DFT results

rhombohedral BiSb3Se2Te4 (R3m, No. 160)
functional: PBE+D3(BJ)
cell length a: 4.217 Å
cell parameter along the c axis: 58.69 Å

rhombohedral Si2CGe (R3m, No. 160)
functional: PBE
remark: doubtful
cell parameter along the c axis: 18.17 Å

trigonal SiGe5C6 (P31m, No. 157)
functional: GFN1-xTB (tight binding)
calculated width of the largest electronic gap close to EF: 3.439 eV
calculated ε(lowest unoccupied) − ε(highest occupied): 3.439 eV

orthorhombic BaSbBr (Fdd2, No. 43)
functional: PW91
atomic volume: 39.9 Å³/atom

FeNiSi4 (R-3m), neutral Si vacancy (4-fold site), 24-atom cell
functional: PBE
density of states within about 0.4 eV of the Fermi energy: 0.511 states/eV per atom

cubic ordered Ge2.5Si0.5N4 (F-43m, No. 216), N-site C (next to 4 Ge), 1/16 substitution
functional: PBEsol
remark: doubtful: the moment doesn't fit the electron count, so bands are partly filled on this k-mesh
total spin moment ms of the cell: 0.500 Bohr magnetons
highest spin moment of any atom: 0.075 Bohr magnetons

InGaAlN3 (P21), (001) surface, 4.9 Å film
functional: SCAN
calculated energy band gap: 1.63 eV

rhombohedral Ge2BiSbS5 (R3m, No. 160)
functional: HSEsol
calculated ε(lowest unoccupied) − ε(highest occupied): 0.043 eV

triclinic Sc8P3I3 (P-1, No. 2), I-site S (site 1 of 2), 1/6 substitution
functional: r2SCAN
remark: doubtful: it includes the strain energy of another functional's geometry
substitutional energy: -3.91 eV

orthorhombic AuAg3 (Cmmm, No. 65), neutral interstitial N atom, calculated in a cell of 32 atoms
functional: LDA
remark: doubtful
density of states within about 0.4 eV of the Fermi energy: 0.301 states/eV per atom

TiB (Pnma), (001) surface, 4.5 Å film
functional: PBEsol
surface energy γ: 3.31 J m⁻²

Pt3Te2Se2S2 (P1)
functional: r2SCAN
remark: doubtful: it includes the strain energy of another functional's geometry
formation enthalpy: -0.39 eV atom⁻¹

Zr2InC MAX phase (P63/mmc, No. 194)
functional: r2SCAN
density of states within about 0.4 eV of the Fermi energy: 0.291 states/eV per atom

TiSi (Fm-3m), (110) surface, 7.1 Å film
functional: PBEsol
average distance from each atom to its closest neighbor: 2.490 Å
film thickness measured between the outermost atomic centers: 5.838 Å
closest atom–atom distance: 2.442 Å

NiAs-type PtPb, (10-10)-oriented surface, 11.2 Å thick layer
functional: PBEsol
density of states within about 0.2 eV of the Fermi energy: 0.464 states/eV per atom

ferroelectric orthorhombic ZrO2, (100)-oriented surface, 10.4 Å thick layer
functional: LDA
VBM depth below vacuum: 7.66 eV